Computed values

monoclinic Cs2SrPb2Se4 (C2/m, no. 12), biaxially strained by -1% in the (001) plane / r2SCAN meta-GGA / ΔE vs. the undeformed cell: 0.956 meV per atom / ⟨σ_∥⟩ (tension positive): -0.422 GPa
tetragonal scheelite BVO, biaxially strained by -2% in the (001) plane / MACE-MPA-0 (machine-learned potential) / ΔE vs. the undeformed cell: 7.127 meV per atom / ⟨σ_∥⟩ (tension positive): -4.417 GPa
monoclinic LaGaSe2 (P2_1, no. 4), biaxially strained by +1% in the (001) plane / r2SCAN meta-GGA / ΔE vs. the undeformed cell: 1.881 meV per atom / ⟨σ_∥⟩ (tension positive): 1.174 GPa
Ca2ThS4 (Cmmm), -1.5% uniaxial strain along [001] / r²SCAN+D3(BJ)-ATM / ΔE vs. the undeformed cell: 1.816 meV per atom / tension-positive uniaxial stress: -1.435 GPa
rhombohedral Y6MoO12 (R-3, no. 148), strained +1.5% in shear between [11-20] and [1-100] / DFT (PBEsol) / ΔE vs. the undeformed cell: 0.548 meV per atom / shear stress τ: 0.886 GPa
monoclinic zirconium trisulfide (ZrS3) (P2_1/m, no. 11), +2% axial strain along [100] at fixed cross-section / rVV10 / ΔE vs. the undeformed cell: 2.406 meV per atom / tension-positive uniaxial stress: 1.869 GPa
monoclinic Pb2CdS2Se (Cm, no. 8), +3% biaxial strain parallel to (001), zero out-of-plane strain / r2SCAN meta-GGA / ΔE vs. the undeformed cell: 11.49 meV per atom / ⟨σ_∥⟩ (tension positive): 1.954 GPa
rhombohedral MgCdSTe (R3m, no. 160), biaxially strained by -1% in the (0001) plane / MS1 / ΔE vs. the undeformed cell: 1.711 meV per atom / ⟨σ_∥⟩ (tension positive): -0.896 GPa
Sn2OFBr (Cmme), +3.6% shear strain between [010] and [001] / SevenNet-l3i5 (machine-learned potential) / ΔE vs. the undeformed cell: -1.004 meV per atom / shear stress τ: 0.116 GPa
rhombohedral ordered BaS0.5Se0.5 (R-3m, no. 166), uniaxial strain ε = -2.4% along [0001] / DFT (PBEsol) / ΔE vs. the undeformed cell: 2.707 meV per atom / tension-positive uniaxial stress: -1.017 GPa
lithium niobite (LiNbO2), +2.4% biaxial strain parallel to (11-20), zero out-of-plane strain / DFT-LDA / ΔE vs. the undeformed cell: 12.69 meV per atom / ⟨σ_∥⟩ (tension positive): 8.659 GPa
rhombohedral CdZn4Se2Te3 (R3m, no. 160), uniaxial strain ε = +2% along [1-100] / Stillinger-Weber (force field) / ΔE vs. the undeformed cell: 2.242 meV per atom / tension-positive uniaxial stress: 1.325 GPa
MgAl2O4 spinel (Fd-3m), +1.2% uniaxial strain along [111] / DFT-LDA / ΔE vs. the undeformed cell: 1.525 meV per atom / tension-positive uniaxial stress: 4.352 GPa
tetragonal ordered Mg0.5Zn0.5S (P-4m2, no. 115), biaxially strained by -1% in the (001) plane / PET-OMat-S (machine-learned potential) / ΔE vs. the undeformed cell: 0.972 meV per atom / ⟨σ_∥⟩ (tension positive): -0.727 GPa
Mo6B3C (Amm2), -0.5% biaxial strain in the (001) plane / SevenNet-0 (machine-learned potential) / ΔE vs. the undeformed cell: 0.648 meV per atom / ⟨σ_∥⟩ (tension positive): -1.824 GPa
trigonal beryllium sulfide (BeS) (P-3m1, no. 164), biaxially strained by -1% in the (0001) plane / PBEsol+D3(BJ) / ΔE vs. the undeformed cell: 2.151 meV per atom / ⟨σ_∥⟩ (tension positive): -2.336 GPa
Sc2Se2Te (Immm), +0.5% biaxial strain in the (100) plane / r2SCAN meta-GGA / ΔE vs. the undeformed cell: 0.387 meV per atom / ⟨σ_∥⟩ (tension positive): 0.537 GPa
cubic BeZn3Te4 (P-43m, no. 215), +1.5% biaxial strain parallel to (111), zero out-of-plane strain / r2SCAN meta-GGA / ΔE vs. the undeformed cell: 4.724 meV per atom / ⟨σ_∥⟩ (tension positive): 1.800 GPa
tetragonal Si3Ge2Sn (I-4m2, no. 119), +2.4% axial strain along [001] at fixed cross-section / OFR2 / ΔE vs. the undeformed cell: 3.629 meV per atom / tension-positive uniaxial stress: 2.706 GPa
hexagonal Mn2Ge (P6_3/mmc, no. 194), +1% biaxial strain parallel to (0001), zero out-of-plane strain / HSE06 hybrid DFT (remark: doubtful) / ΔE vs. the undeformed cell: 1.902 meV per atom / ⟨σ_∥⟩ (tension positive): 1.560 GPa
orthorhombic Ga3AlPAs3 (Pmm2, no. 25), biaxially strained by +1% in the (001) plane / SevenNet-0 (machine-learned potential) / ΔE vs. the undeformed cell: 1.340 meV per atom / ⟨σ_∥⟩ (tension positive): 0.932 GPa
ScAl3N4 (P3m1), -1% biaxial strain in the (0001) plane / SevenNet-l3i5 (machine-learned potential) / ΔE vs. the undeformed cell: 2.519 meV per atom / ⟨σ_∥⟩ (tension positive): -3.524 GPa
Sr2SnO4 (Cmce), -2% biaxial strain in the (100) plane / rigid-ion Morse (force field) (remark: doubtful) / ΔE vs. the undeformed cell: 8.500 meV per atom / ⟨σ_∥⟩ (tension positive): -4.698 GPa
rhombohedral Hg2Zn4S5Se (R3m, no. 160), biaxially strained by -1% in the (0001) plane / PET-OMat-S (machine-learned potential) / ΔE vs. the undeformed cell: 1.536 meV per atom / ⟨σ_∥⟩ (tension positive): -1.089 GPa